[vdW-DF-cx] W4SeTe7 [P3m1] (remark: doubtful: it includes the strain energy of another functional's geometry): heat of formation = -0.1 eV per atom
[GGA-PBEsol] Ag2Cl3 [R-3c, No. 167]: heat of formation = -0.4 eV per atom
[PET-OMat-S (machine-learned potential)] Ti4WCN4 [P3m1, No. 156]: heat of formation = -1.1 eV per atom
[LDA] Ge2ScGaS5 [P3m1, No. 156] (remark: doubtful: it includes the strain energy of another functional's geometry): heat of formation = -0.9 eV per atom
[PET-OMAD-S (machine-learned potential)] TaTe2 [P63/mmc] (remark: doubtful: it includes the strain energy of another functional's geometry): heat of formation = -0.3 eV per atom
[GGA-PBE] GeSi4C4Sn [Imm2] (remark: doubtful: it includes the strain energy of another functional's geometry): heat of formation = 0.3 eV per atom
[GGA-PBEsol] ordered CuS0.5Se0.5 [P-6m2, No. 187] (remark: doubtful: it includes the strain energy of another functional's geometry): heat of formation = -0.1 eV per atom
[GGA-PBEsol] P2Se [I41/amd, No. 141]: heat of formation = 0.2 eV per atom
[MACE-MPA-0 (machine-learned potential)] aluminium monoselenide, free-standing 2D crystal: heat of formation = -0.7 eV per atom
[GGA-PBEsol] Li8TiO6 [R-3, No. 148]: heat of formation = -2.2 eV per atom
[RPBE] SbPbS2 [P63/mmc, No. 194] (remark: doubtful: it includes the strain energy of another functional's geometry): heat of formation = 0.0 eV per atom
[GGA-PBE] MgMn3S4 [P-4m2, No. 115] (remark: doubtful: it includes the strain energy of another functional's geometry): heat of formation = -0.8 eV per atom